Within HISS + one-dimensional multiphonon theory with HSE06 coupling, interstitial F in monoclinic HfO2 (P21/c) (net spin 1 μB at charge 0 and 0 μB at charge -1, in a metastable form at charge -1) (remark: the host also self-traps holes; from an extrapolated curve; such values missed their lab check badly, and real capture can be far faster) is found to have a direct multiphonon capture cross-section at 300 K (hole capture at charge -1) of 3.6e-15 cm². Within HISS + one-dimensional multiphonon theory with HSE06 coupling, arsenic incorporated on the gallium sublattice (As_Ga) in GaN (net spin 1 μB at charge +1 and 0 μB at charge 0) (remark: one charge is never the lowest (negative U); from an extrapolated curve; such values missed their lab check badly, and real capture can be far faster) is found to have a direct multiphonon capture cross-section at 300 K (hole capture at charge 0) of 2.9e-21 cm².